Compound  Functional  Remark  Bond dissociation energy D_0 [eV]
the gas-phase dissociation Zr(O)H2 → Zr(O)H + H  PBE0-D3(BJ)//ωB97X-D3(BJ)  not checked against measurements  2.83
gas-phase dissociation HfCl4(NHMe2) → HfCl4 + HNMe2  r2SCAN-D4//ωB97X-D3(BJ)  not checked against measurements  1.07